Simulation summary

cubic InNi4Tb (#216), C at an interstitial site (C_{i}); DFT-r2SCAN (remark: 4f moments left out); change of the cell's net moment with one C atom added 0.39 μB